Computed values

Compound & Case & Functional & Remark & Change in the ideal tensile strength from the perfect crystal's (that being pulled the same way in its smallest cell) [%] \\
\hline
Σ19 (331)[1-10] symmetric tilt grain boundary in fcc Ir & uniaxial strain normal to the GB at 0 K (transverse lattice clamped), 28-site bicrystal supercell, 2.7 Å minimum lateral extent, 13 Å between boundaries & RPBE & not checked against measurements & -27.5 \\